First-principles data

According to rev-vdW-DF2, C2H2 on the (111) surface of iridium precovered with 7.8 CH species per nm² (lateral cell area: 1.03 nm²) has a shortest bond from adsorbate C to surface Ir of 2.04 Å, a C-H bond length within the adsorbate of 1.09 Å and a C-C bond length within the adsorbate of 1.39 Å.